orthorhombic V-Ir compound V5Ir (Cmmm, No. 65) by r²SCAN → V 3d projected DOS at the Fermi level (states/eV per V atom) 0.66, Ir 5d projected DOS at the Fermi level (states/eV per Ir atom) 0.20
BaRh (R-3m) by r2SCAN+rVV10 → nearest-neighbour spacing d(Rh–Rh) 2.53 Å, nearest-neighbour Ba–Rh distance 3.27 Å
trigonal AmGaTeO6 (P-31c, No. 163) by r²SCAN → magnitude of the spin contribution to the americium magnetic moment in the presence of SOC 5.33 μ_B, spin contribution to the total magnetic moment with SOC 5.85 μB per formula unit
orthorhombic calcium tungsten boride (CaW2B6) (Immm, No. 71) by r²SCAN → mean Bader effective charge Q_B of Ca 1.38 e, mean Bader effective charge Q_B of W 1.01 e, mean Bader effective charge Q_B of B -0.57 e